Formula  Space group  Theory  Remark  Formation energy [eV/atom]
Co6 Nb1 V1  R3m  DFT (PBE)  -  -0.15
Ba1 Mg4 Si3  P4/mmm  DFT (PBEsol)  -  -0.30
O8 Si1 Zr3  Cmmm  r2SCAN meta-GGA  doubtful: it includes the strain energy of another functional's geometry  -3.42
CoAg  R-3m  DFT (PBEsol)  -  0.45